DFT results

crystal & symmetry & case & theory & remark & result \\
\hline
Zr3Cu4Si4 & Immm & r2SCAN-optimized geometry with lattice parameters a < b < c & LAK + Boltzmann transport with a constant mean free path & the same calculation in r2SCAN missed its lab check & 295 K Hall concentration (unsigned, from the mean Hall coefficient) 2.46 ×10²² cm⁻³; Hall mobility per nanometre of carrier mean free path (T = 295 K) 1.38 cm²/Vs \\
gas-phase dissociation YMe2⁻ → YMe + CH3⁻ & - & - & ωB97M-V//ωB97X-D3(BJ) & not checked against measurements & ΔE_diss(0 K) 3.17 eV \\
Si(100)-(2×1), with one Cl on each dimer atom & - & etch step (*O)(*Si)(*SiCl)SiCl + Cl2(g) → (*O)(*Si)SiCl2 + *SiCl2 (Cl2 breaking the Si-Si dimer bond; O inserted in one of its back bonds), 1.18 nm² cell & HSE06-D3(BJ)//r2SCAN+rVV10 & its k-points omit Γ, so the gap may be too wide & theoretical initial thin-slab band gap including surface states 2.16 eV; E_HOMO − E_vac of the slab before reaction -6.61 eV; position of the slab's lowest empty level prior to reaction, with the vacuum level set to zero -4.45 eV; theoretical transition-state bandgap of the thin slab with surface states 1.71 eV \\
CrB-type VB & - & - & LAK & not checked against measurements & ρλ along the a axis at constant λ 18.3 ×10⁻¹⁶ Ω m²; ρλ along the b axis at constant λ 12.2 ×10⁻¹⁶ Ω m²; product of bulk resistivity and electron mean free path for current along c, with constant mean free path 11.9 ×10⁻¹⁶ Ω m²; direction-averaged ρ₀λ product (constant mean free path approximation) 13.6 ×10⁻¹⁶ Ω m² \\
bond scission of adsorbed ZnCl2 that gives ZnCl* and Cl* on cobalt (0001) & - & - & rev-vdW-DF2 & this method puts whole depositions too far uphill & ΔE of reaction with adsorbates at infinite separation -0.66 eV \\
monoclinic Nb6C5 & - & r²SCAN meta-GGA geometry, axes labelled b, a, c from longest to shortest & r2SCAN with spin–orbit coupling + Boltzmann transport with a constant mean free path & the same calculation in r2SCAN missed its lab check & 295 K Hall concentration (unsigned, from the mean Hall coefficient) 2.21 ×10²² cm⁻³; Hall mobility per nanometre of carrier mean free path (T = 295 K) 1.71 cm²/Vs \\
bond scission of adsorbed BH2I that gives BHI* and H* on copper (111) & - & - & harmonic transition-state theory on r2SCAN+rVV10//rev-vdW-DF2 & the same calculation in rev-vdW-DF2 missed its lab check on barriers; only an estimate, as no saddle converged; a reactant or product has no intact minimum & lg(k_rev/s⁻¹) at 300 °C, site-normalised, unit coverages 2.8 \\
isolated neutral Cd–Pt atom pair & - & head-on approach along the lowest potential curve found, at the stated c.m. energy & scalar-relativistic MP2 & not checked against measurements & distance of closest approach at 300 eV 0.996 Å \\
4H-SiC & P63mc & complex of carbon on the silicon site and a hydrogen interstitial defect, ground-state structure at each charge state q & HSE & its two charges lie on unlike sites or axes; not checked against measurements & (+1/0) charge transition level above the VBM at -1.5% hydrostatic volume change 1.477 eV; (+1/0) charge transition level above the VBM at +1.5% hydrostatic volume change 1.444 eV; Fermi level above EV at which the stable charge state changes between +1 and 0, with -2% biaxial strain in the (001) plane 1.428 eV; Fermi level above EV at which the stable charge state changes between +1 and 0, with +2% biaxial strain in the (001) plane 1.326 eV; CTL (+1/0) from the valence band edge at -1% strain, [100] uniaxial loading, most favourable orientation 1.389 eV; CTL (+1/0) from the valence band edge at +1% strain, [100] uniaxial loading, most favourable orientation 1.410 eV \\
isolated neutral K–V atom pair & - & state: lowest found, energy reference: free atoms & scalar-relativistic r2SCAN & not checked against measurements; r2SCAN's free V atom has a configuration that isn't the lowest in CCSD(T) & two-body interaction energy at 0.8 Å separation 186.3 eV; two-body interaction energy at 0.9 Å separation 117.6 eV; two-body interaction energy at 1 Å separation 78.96 eV; two-body interaction energy at 1.1 Å separation 52.41 eV; two-body interaction energy at 1.2 Å separation 35.32 eV; two-body interaction energy at 1.3 Å separation 23.83 eV \\
gas-phase reaction SnMe3(dmp) → SnMe3 + dmp & - & dmp: 3-dimethylaminopropyl & a collision-limit estimate on ωB97M-V//PBE0-D3(BJ) & not checked against measurements & common logarithm of an upper bound on the high-pressure-limit rate constant in s⁻¹ at 200 °C -11.1; common logarithm of an upper bound on the high-pressure-limit rate constant in s⁻¹ at 300 °C -5.6; common logarithm of an upper bound on the high-pressure-limit rate constant in s⁻¹ at 400 °C -1.7 \\
Σ51 (551)[1-10] symmetric tilt grain boundary in rock-salt MgO & - & - & r²SCAN & not checked against measurements; a lower structure may exist & Griffith work of fracture to the crystal's plain, relaxed surfaces 4.15 J/m^2 \\